Simulation summary

Task: estimate the r2SCAN+rVV10 result for initially bare wurtzite ZnO(101̄0) after O → 2 Br substitution of 6.0 O per nm² (1.34 nm^2 surface supercell) (remark: from a provisional projection).
Answer: bond-averaged Br-Zn ICOHP for added Br atoms with Zn coordination number 2 -1.70 eV and ICOBI_avg (Br–Zn) for added Br with 2 Br–Zn bonds 0.27